Ag3P11 (Cm), +2% biaxial strain in the (100) plane, other dimensions held
functional: r²SCAN
remark: doubtful: the result may have an error that comes from the set-up or the analysis
longest distance from P to its first shell of neighbours: 2.603 Å

Al3GaP2Sb2 (Amm2), ε_[001] = -3%, uniaxial
functional: HSE06
longest distance from P to its first shell of neighbours: 2.432 Å
mean transverse strain: 0.985 %

La4Ni4Ge2AsP (Imm2), +0.8% uniaxial strain along [010]
functional: r²SCAN
longest distance from P to its first shell of neighbours: 2.324 Å
mean transverse strain: -0.203 %

Ca5P8 (C2/m), (001)-plane biaxial strain: +2%
functional: HSE06
longest distance from P to its first shell of neighbours: 2.282 Å
strain normal to the (001) plane: -0.993 %

Al3Ga3Sb2PAs3 (Cm), ε_[100] = +1.5%, uniaxial
functional: HSE06
longest distance from P to its first shell of neighbours: 2.435 Å
mean transverse strain: -0.340 %

Sc6AsP2Sb3 (C2/m), -1% biaxial strain in the (010) plane
functional: r²SCAN
longest distance from P to its first shell of neighbours: 2.696 Å
strain normal to the (010) plane: 0.776 %

AlGa6PSb6 (Imm2), (001)-plane biaxial strain: -3%
functional: HSE06
longest distance from P to its first shell of neighbours: 2.448 Å
strain normal to the (001) plane: 2.569 %

C2Cl4N3P (Cmcm), +1% biaxial strain in the (001) plane
functional: HSE06+D3
longest distance from P to its first shell of neighbours: 1.607 Å

ordered In0.75Ga0.25P (Amm2), (001)-plane biaxial strain: +2.25%
functional: r²SCAN
longest distance from P to its first shell of neighbours: 2.590 Å
strain normal to the (001) plane: -2.362 %

C4H8N3O4P (P1), at 3 GPa
functional: HSE06+D3
longest distance from P to its first shell of neighbours: 1.560 Å
change in volume: -12.20 %

Ga4AlNP4 (P1), (001)-plane biaxial strain: -2.4%
functional: HSE06
longest distance from P to its first shell of neighbours: 2.360 Å
strain normal to the (001) plane: 1.785 %

Zn3P2O8 (P-1), ε_[010] = -0.75%, uniaxial
functional: HSE06
longest distance from P to its first shell of neighbours: 1.550 Å
mean transverse strain: 0.279 %